Formula, Symmetry, Case, Method, Remark, Result
alpha-quartz SiO2, P3221, "C on Si's site next to C on Si's site, charge +1, spin 1/2, about C1 symmetry, nucleus: Si with 4 O at 1.60 to 1.66 Å, 1.66 Å from the atom with the most spin", r²SCAN on HSE06 geometries, the isotropic part lacks core polarization, ²⁹Si isotropic hyperfine coupling constant 42.5 MHz; axial spin-dipolar term b of the ²⁹Si A-tensor (A∥ = a_iso + 2b) -0.67 MHz
O interstitial in amorphous InGaZnO4 (cooling rate 3 K/ps), -, "charge -2, as an oxide ion, with O bonded to Ga at 1.94 Å, Zn at 2.01 Å, Zn at 2.05 Å, Zn at 2.13 Å", r2SCAN, a learned potential made the glass, harmonic wavenumber of the highest localised defect vibration (host immobilised) 509 cm-1; AIM charge q(O) of that atom -1.30 e